According to PBEsol ΔSCF on r²SCAN+rVV10 geometries, a Ti atom (in C8H20N2Ti; bonded to 2 N, and to 2 O of the surface) of the adsorbed product of the step O-H* + O-Ti(NEt2)3* → (O)2Ti(NEt2)2* + HNEt2 (earlier: Ti(NEt2)4 binds at O-H and loses NEt2 as HNEt2) on hydroxylated anatase TiO2(001), with 4.7 terminal OH per nm² (coverage 0.78 per nm²) (remark: its lab check passed, but had no case like this; the real surface's full reconstruction is left out; the product may have lower forms; less sure for a transition metal in a compound) has a core-level Ti 2p3/2 binding-energy shift (relative to the substrate's own line) of -1.45 eV.